1. α-Cr2O3, (10-10) in-plane biaxial strain of -1%: DFT (r2SCAN) (remark: doubtful) electron effective mass 2.44 m_e
2. Pt3MgCaO8 (space group #160): DFT (PBEsol) (remark: doubtful) hole mass (harmonic mean over directions) 6.914 m_e